{"formula": "free-standing (100) film of 6 cation layers cut from body-centred tetragonal (P42/mnm) GaN", "case": "5.5 × 5.5 × 3.2 Å cell setting, 2×1 lateral supercell, uptake of 2 H2O per 35 Å² of each surface", "xc": "r2SCAN+rVV10", "remark": "not checked against measurements", "⟨M–N⟩ bond length of 3-coordinated surface N atoms [Å]": 1.89, "mean Bader charge qB of μ_3-N at the surface [e]": -1.60, "⟨M–N⟩ bond length of 4-coordinated surface N atoms [Å]": 1.96, "mean Bader charge qB of μ_4-N at the surface [e]": -1.63, "mean cation–NH3 bond distance for 1-fold coordinated NH3 at the surface [Å]": 2.05, "mean Bader charge of surface μ_1-NH3 [e]": 0.11}
{"formula": "freestanding (10-10)-oriented film of wurtzite AlN (P63mc, 4 cation layers thick)", "case": "adsorbate-free", "xc": "r2SCAN+rVV10", "remark": "not checked against measurements", "⟨M–N⟩ bond length of 3-coordinated surface N atoms [Å]": 1.80, "mean Bader charge qB of μ_3-N at the surface [e]": -2.33, "⟨M–N⟩ bond length of 4-coordinated surface N atoms [Å]": 1.88, "mean Bader charge qB of μ_4-N at the surface [e]": -2.43}
{"formula": "free-standing (110) slab of polar orthorhombic (Pca21) Hf0.5Zr0.5O2 with 8 cation layers", "case": "polar axis c, Hf and Zr in alternate planes, with 1 × (3 O replaced by 2 N) on each face per 37 Å² cell", "xc": "r2SCAN+rVV10", "remark": "not checked against measurements", "average metal–nitrogen bond distance for N bonded to 3 cations on the side with the higher vacuum level [Å]": 2.14, "average net Bader charge of N with 3 cation neighbors at the face with the higher E_vac [e]": -1.77, "average metal–oxygen bond distance for O bonded to 3 cations on the side with the higher vacuum level [Å]": 2.11, "average net Bader charge of O with 3 cation neighbors at the face with the higher E_vac [e]": -1.32}
{"formula": "a free-standing (0001) film of 8 cation layers cut from α (corundum, R-3c) Al2O3", "case": "indexed on a 4.8 × 4.8 × 13.0 Å cell, with 1 × (3 O replaced by 2 N) on each face per 20 Å² cell", "xc": "r2SCAN+rVV10", "remark": "not checked against measurements; it may have no barrier to the lower form; only metastable", "average bond length of 3-fold coordinated N at the surface with the lower vacuum level [Å]": 1.83, "average QTAIM atomic charge of N coordinated to 3 cations at the surface with the lower vacuum level [e]": -2.36, "average bond length of 3-fold coordinated O at the surface with the lower vacuum level [Å]": 1.84, "average QTAIM atomic charge of O coordinated to 3 cations at the surface with the lower vacuum level [e]": -1.67}